## cubic perovskite BaTiO₃
LDA results
maximum zone-centre vibrational frequency of the computational cell: 759.4 cm⁻¹